formula & symmetry & theory & result \\
\hline
YNbO3 & Pnma & r²SCAN & calculated smallest direct gap 0.51 eV \\
Mg3TiSe5 & C2/m & r²SCAN+rVV10 & formation energy per atom -1.36 eV per atom \\
CrLu$_3$Nd$_3$SbTe & No. 174 & GGA-PBEsol & formation energy per atom -0.55 eV per atom \\
Ir$_3$Si$_4$W & No. 11 & r²SCAN & V/N 14.2 Å³/atom \\